(11-20)-oriented RhRu5 surface (P-6m2), 8.1 Å film by r2SCAN -> work function φ 4.41 eV
AgIn5La6, (010) film, about 8 Å thick ({110} on the underlying cubic axes), with Sn for the outermost In by rMS-RPBEl -> work function φ 3.21 eV
BaLa3 (P4/mmm), (110) surface, 7.9 Å film by r2SCAN -> work function φ 2.53 eV
(10-11)-oriented Fe6Ge6Sc surface (P6/mmm), 7.5 Å film by PBEsol (remark: not the ground state) -> work function φ 4.66 eV
CaMn2Bi2 (P21/m), (010) surface, 8.1 Å film by HSE06 (remark: not the ground state; doubtful) -> work function φ 3.69 eV
(1 0 0)-oriented AuGa2Pd2 surface (P4/mbm), 10.7 Å film by LDA -> work function φ 5.16 eV
(1 0 1)-oriented Mo3Ta2V surface (P4/mmm), 9.0 Å film by HSEsol -> work function φ 3.80 eV
(1 1 0)-oriented Au2MgY surface (P4/mmm), 7.2 Å film by MS0 -> work function φ 3.44 eV